First-principles data

ordered AlTe<sub>0.75</sub>S<sub>0.25</sub> [Pm-3m] was studied in RPA@r2SCAN (remark: doubtful: the cell and its end members may not have kept one structure), where its alloy formation enthalpy from the Fm-3m parent compounds AlTe and AlS equals 66.09 meV per atom.